Calculated properties

1. Si_S in free-standing monolayer 1T-PtS₂: rev-vdW-DF2 (remark: the same atoms are lower as another defect; a lower bound, as the guest's own compounds aren't counted; not checked against measurements) formation energy in charge state 0, Pt-rich conditions, with Si in equilibrium with diamond-structure Si 0.77 eV, formation energy in charge state 0, S-rich conditions, with Si in equilibrium with diamond-structure Si 1.27 eV
2. additional Br atom in a-Ta₂N, in one cell, at the most stable site, with nearby atoms Ta 2.64, Ta 2.66, Ta 2.73, Ta 2.77, Ta 2.90, Ta 3.29, Ta 3.29 Å away, without zero-point energy: PBEsol on rescaled r2SCAN geometries (remark: not checked against measurements; a site's energy may be too low, if the glass itself settled; a most stable site has a host atom moved to another place, and a lower one may have been missed; a learned potential made the glass) solution energy per atom at the most stable site relative to Br₂ gas -0.30 eV
3. near-interfacial oxygen vacancy in the HfO₂/GaN(0001) system, 3.0 Å from the Ga-face GaN (0001) interface (interface 1) into the amorphous HfO₂, bonded to 3 Hf, EF at the GaN VBM, O₂-molecule reservoir: HISS (remark: one site in one model; includes a wider rearrangement of the stack; the defect moves or rebonds away from this site; not checked against measurements) ΔEf, charge state +1 1.83 eV
4. the reaction SiH3Cl* → SiH3* + Cl* on Ru/Si-terminated CsCl-type RuSi(110) precovered with 12.3 F per nm², 0.97 nm² cell: harmonic transition-state theory on RPBE//rev-vdW-DF2 (remark: the surface itself rearranges; the layer rearranges into a lower form than its reference; the layer has a lower arrangement that the search missed; the barrier may be far too high, as the path may not begin at the reactant's lowest pose; counts from the reactant's rearranged layer; the top may be too high, as its layer is in a higher form than the reactant's; may include a further rebuilding of the surface; only an estimate, as no saddle converged) log10 of the reverse rate constant in s⁻¹ at 300 °C, per site at unit coverages 1.9